Computed values

- BaHoAgSe3 (No. 63): r2SCAN+rVV10 electrons per atom (filled shells, Ag 4d) 9.8, band centre from the valence band top (filled shells, Ag 4d) -4.05 eV, electrons per atom (filled shells, Ba 5p) 6.0, band centre from the valence band top (filled shells, Ba 5p) -12.92 eV, electrons per atom (filled shells, Ho 5d) 1.9, electrons per atom (filled shells, Se 4p) 5.0
- Co2As2O5 (No. 2): r2SCAN+U calculated band gap 2.80 eV
- V4Al5 (No. 139): r2SCAN meta-GGA net magnetic moment 0.00 μB/atom
- Fr2KMoF6 (No. 225): r2SCAN+U sizes of spin moments (with spin-orbit coupling, Mo) 1.75 μB, net spin moment (with spin-orbit coupling) 3.00 μB per formula unit
- CoIrPd (No. 59): r2SCAN meta-GGA states at the Fermi level per eV per atom of its element (Co 3d) 1.02, states at the Fermi level per eV per atom of its element (Ir 5d) 0.97, states at the Fermi level per eV per atom of its element (Pd 4d) 0.53
- La3P2Se (No. 71): r2SCAN+rVV10 mean Bader charge (La) 1.67 e, mean Bader charge (P) -1.80 e, mean Bader charge (Se) -1.40 e
- Ca4GdO(BO3)3 (Cm): r2SCAN meta-GGA mean Bader charge (Ca) 1.62 e, mean Bader charge (Gd) 2.19 e, mean Bader charge (B) 2.40 e, mean Bader charge (O) -1.58 e
- CaPd4ZnSn2 (No. 166): r2SCAN meta-GGA permittivity at 633 nm (ε1) -6.4, permittivity at 633 nm (ε2) 8.1
- SrPt2AlSn (No. 11): r2SCAN meta-GGA permittivity at 633 nm (ε1) -6.7, permittivity at 633 nm (ε2) 11
- Cu2Ag7 (No. 12): r2SCAN meta-GGA mean Bader charge (Cu) 0.08 e, mean Bader charge (Ag) -0.02 e
- NaNiCl4 (No. 2): r2SCAN+U+rVV10 calculated band gap 0.38 eV
- Y8CoAu2 (No. 12): r2SCAN meta-GGA shear modulus 25.7 GPa, Young's modulus 66.9 GPa, Poisson ratio 0.30, density 6.58 g/cm³, hydrostatic bulk modulus 55.6 GPa, universal anisotropy index 0.50
- HfFe4Ag (F-43m): r2SCAN meta-GGA colour CIELAB (L*) 81, colour CIELAB (a*) 0.00, colour CIELAB (b*) 6, colour CIELAB (C*) 6
- NaNiNpS3 (No. 63): r2SCAN meta-GGA volume 21.3 Å³/atom
- YRhGe3 (No. 31): r2SCAN meta-GGA mean interband ε2 from 800 to 2500 nm 43
- PbInBr2Cl (No. 63): r2SCAN+rVV10 shifted to the HSE06 gap refractive index at long wavelengths 2.28, electronic permittivity 5.18, refractive index at 589 nm 2.43, birefringence at long wavelengths 0.144, birefringence at 589 nm 0.183, Abbe number 10
- pure-silica ZSM-23 (silicon dioxide) (No. 59): r2SCAN meta-GGA hole mass (along a) 1.0 m_e, hole mass (along b) 34 m_e
- Y2RhGe3 (No. 25): r2SCAN meta-GGA nearest neighbours (Rh–Ge) 2.39 Å, nearest neighbours (Ge–Ge) 2.45 Å, nearest neighbours (Y–Rh) 3.00 Å, nearest neighbours (Y–Ge) 3.04 Å
- SrNiCuSi (No. 186): r2SCAN meta-GGA formation energy -0.41 eV/atom
- Sr2CoPN (No. 11): r2SCAN meta-GGA mean electron effective mass 3.30 m_e
- CmSi2 (I41/amd): r2SCAN meta-GGA electrons per atom (filled shells, Cm 6d) 2.5, band centre from the Fermi level (filled shells, Cm 6d) -3.35 eV, electrons per atom (filled shells, Cm 5f) 7.2, band centre from the Fermi level (filled shells, Cm 5f) -3.55 eV, electrons per atom (filled shells, Si 3p) 2.7, band centre from the Fermi level (filled shells, Si 3p) -4.29 eV
- Li2RuBr6 (P-31m): r2SCAN+rVV10 net magnetic moment 0.00 μB/atom
- TiPd12Sn3 (No. 123): r2SCAN meta-GGA electrons per atom (filled shells, Ti 3d) 2.6, band centre from the Fermi level (filled shells, Ti 3d) -2.67 eV, electrons per atom (filled shells, Pd 4d) 9.3, band centre from the Fermi level (filled shells, Pd 4d) -3.02 eV, electrons per atom (filled shells, Sn 5s) 1.4, band centre from the Fermi level (filled shells, Sn 5s) -7.74 eV
- Ti3TaN (No. 221): r2SCAN meta-GGA states at the Fermi level 0.52 per eV per atom
- CsTiSnBr6 (No. 5): r2SCAN+U+rVV10 calculated band gap 1.67 eV
- Tl3Y2SbSe6 (No. 12): r2SCAN+rVV10 electron mass (at 3° from [10−1]) 0.12 m_e, electron mass (at 4° from [101]) 0.40 m_e, electron mass (along b) 0.45 m_e
- EuAgAs (No. 194): r2SCAN meta-GGA formation energy -0.91 eV/atom
- Pt2ZnAl (No. 123): r2SCAN meta-GGA states at the Fermi level 0.21 per eV per atom
- Ca3Ga2 (P4/mbm): r2SCAN meta-GGA states at the Fermi level 0.65 per eV per atom
- ScRh2Si3 (No. 139): r2SCAN meta-GGA reflectance (450 nm) 44 %, reflectance (550 nm) 41 %, reflectance (633 nm) 51 %, reflectance (650 nm) 52 %
- Ni2RhInB (P4/mmm): r2SCAN meta-GGA electrons per atom (filled shells, In 5p) 2.2, band centre from the Fermi level (filled shells, In 5p) -3.92 eV, electrons per atom (filled shells, B 2p) 2.6, band centre from the Fermi level (filled shells, B 2p) -4.98 eV
- K2TlCrCl6 (No. 14): r2SCAN+U+rVV10 electron mass (along b) 15 m_e, electron mass (at 4° from the normal to the bc plane) 41 m_e